Calculated properties

Calculations on NaSr₅GeSe₅ (P4̄2m) with r2SCAN yield an atomic volume of 30 Å3/atom.
Calculations on Sr₃Zn₂Sc₂As₂O₅ (I4/mmm) with the study of doping limits (r²SCAN, against HSE06's band edges) yield a Fermi-level limit for hole doping, measured upward from the top of the valence band of -0.40 eV and an n-type Fermi-level limit below E_C of 0.43 eV.
Calculations on Mo₂Pd intermetallic (P2₁/m) with PBEsol yield an atomic volume of 15 Å3/atom.
When RbF (NaCl structure, Fm-3m) is measured, the density is 3.8665 g/cm³ and the cohesive energy is 3.8 eV per atom. With r2SCAN, we obtain for RbF (P63/mmc) a density of 3.18 g/cm3, a formation energy with respect to competing phases of 57 meV atom⁻¹ and a cohesive energy of 3.63 eV/atom.